| compound | case | method | remark | result |
|---|---|---|---|---|
| anatase-phase TiO$_2$ in which 1 La and 1 Sb replace Ti atoms in a cell of 16 formula units | stress-free P1 structure, lowest-energy arrangement identified | r2SCAN+rVV10 | not checked against measurements | mean bond distance around Ti 1.940 angstrom; CN_eff(Ti) 5.7; mean bond distance around Sb 1.989 angstrom; CN_eff(Sb) 6; mean bond distance around La 2.308 angstrom; CN_eff(La) 5.8 |
| anatase TiO2 with 1 Pb for Ti and 2 Ta for Ti in 16 formula units | lowest arrangement found, stress-free, space group P1 | r2SCAN+rVV10 | not checked against measurements | mean bond distance around Ti 1.933 angstrom; shortest Ti bond length 1.698 angstrom; CN_eff(Ti) 5.5; largest deviation of Ti from its ideal lattice site 0.32 angstrom; mean bond distance around Ta 1.974 angstrom; shortest Ta bond length 1.889 angstrom |